Calculated properties

We ran TASK on an N vacancy near the SiO₂/GaN interface, polar faces of GaN (1.3 Å into the GaN from interface 1, the Ga face, (0001), of GaN against SiO2, at a site bonded to 4 Ga) (remark: one site in one model; a metastable level in HSE06; the defect moves or rebonds away from this site; includes a wider rearrangement of the stack; not converged with the cell's size; the same calculation in HSE06 missed its lab check) and found that its transition level above valence band of GaN (+3/+2) is 1.44 eV and its transition level above valence band of GaN (+2/+1) is 1.22 eV.

We ran TASK on an N vacancy near the interface of Al2O3 on GaN(0001) (0.9 Å into the GaN from interface 2, the N face, (000-1), of GaN against Al2O3, at a site bonded to 1 Al + 3 Ga) (remark: one site in one model; not converged with the cell's size; the same calculation in HSE06 missed its lab check) and found that its transition level above valence band of GaN (+3/+1) is 0.27 eV.